When BuPO3H2 adsorbed on bare Cu(111) (coverage 0.67 per nm², intact) is calculated with r2SCAN+rVV10, the shortest O(adsorbate)-Cu(surface) bond length is 2.02 angstrom, the largest change in P-O bond length on adsorption is 0.027 angstrom and the largest change in O-H bond length on adsorption is 0.019 angstrom.